Task: estimate the HSE06 result for CsRb5OTe2 [Cm] (remark: doubtful: it includes the strain energy of another functional's geometry).
Answer: formation energy referenced to the P-3m1 phases of Cs6OTe2 and Rb6OTe2 3.608 meV/atom

Task: estimate the r²SCAN0 result for Mg3HgSe4 [P-43m] (+2.4% biaxial strain in the (111) plane).
Answer: theoretical band gap Eg 2.92 eV